Simulation summary

Calculations on KPtIn2 in Cmcm with r²SCAN yield a formation energy of -0.46 eV per atom.

With r²SCAN, we obtain for AuCd in I213 a formation energy of -0.15 eV per atom. Experiment gives AuCd (phase not stated) a formation enthalpy of -9.28 kcal/mol (298.15 K).

Calculations on NbNS4 in P-1 with r2SCAN+rVV10 yield a formation energy of -0.61 eV per atom.

With r2SCAN+D4, we obtain for Mo2SiSe6 in P2 a formation energy of -0.65 eV per atom.

Calculations on Ta4ReNi4Os in P4/mmm with PBE yield a formation energy of -0.34 eV per atom.

With HSE06, we obtain for lithium tetrafluoroaurate (LiAuF4) in C2/m a formation energy of -1.78 eV per atom.

Calculations on TiV2C2 in R-3m with r²SCAN yield a formation energy of -0.74 eV per atom.

With r²SCAN, we obtain for Ce2NCl3 in Ibam a formation energy of -2.48 eV per atom.

Calculations on LiYbSb in Pnma with r2SCAN+rVV10 yield a formation energy of -1.06 eV per atom.

With PBE, we obtain for SrBeS2 in I-42d a formation energy of -1.46 eV per atom.

Calculations on NaPbTiOsO6 in F-43m with r2SCAN+rVV10 yield a formation energy of -2.01 eV per atom.

With r²SCAN, we obtain for Ba2NiH5 in Pmn21 a formation energy of -0.53 eV per atom.